Simulation summary

ordered Ta$_{0.5}$Nb$_{0.5}$S$_{2}$ (Pm) was studied in r2SCAN+rVV10, where its heat of formation equals -1.23 eV atom⁻¹.

Within r2SCAN, Zr$_{6}$AlTe$_{2}$(21$\bar{3}$0) surface (P$\bar{6}$2m) is found to have a γ$_{surf}$ of 1.33 J/m2.

Sc$_{3}$SbTe$_{2}$(310) surface (Cmcm) was studied in r2SCAN+rVV10, where its work function Φ equals 4.09 eV.

Silver on the zinc site (Ag$_{Zn}$) in ordered ZnTe$_{0.8}$Se$_{0.2}$ (P3m1) was studied in the study of a defect (r2SCAN+rVV10, against HSE06's band edges, with one trapped carrier's self-interaction removed), where its energy of formation of the defect with the Fermi energy at the gap centre, in the growth limit that favours it equals 0.28 eV.

Within r2SCAN+U, ZnGa8V7O24 (P-3m1) is found to have a density of 5.47 g/cc and an E$_{hull}$ (compound itself excluded from the hull) of 76 meV per atom.

CaNiSiN (P4/nmm) was studied in r2SCAN, where its density equals 4.20 g/cc, its E$_{hull}$ (compound itself excluded from the hull) equals 4 meV per atom, its cohesive energy equals 5.06 eV atom⁻¹ and its electronic DOS g(E$_{F}$) equals 0.23 per eV per atom.

Ag$_{2}$HgGeS$_{4}$ (Pna2$_{1}$) was studied in r2SCAN, where its modulus of rigidity equals 15 GPa and its Young's modulus E equals 42 GPa.

Cs$_{2}$(NO$_{2}$)(NO$_{3}$) (Ima2) was studied in HSE06, where its calculated band gap equals 4.25 eV.

Within r2SCAN, Fe2P-type Pt2Ge (P-62m) is found to have a heat of formation of -0.36 eV atom⁻¹.

Within r2SCAN+rVV10, Ti$_{3}$Sn (Pm$\bar{3}$m) (spin polarisation off) is found to have a calculated band gap of 0.00 eV.

Within r2SCAN+rVV10, HfTi2Ge (Cmcm) is found to have a V/N of 17.5 A^3/atom.

Within r2SCAN, Ti$_{3}$Tc$_{2}$Ga (P4/mmm) is found to have a magnetic moment per atom of 0.00 μ_B/atom.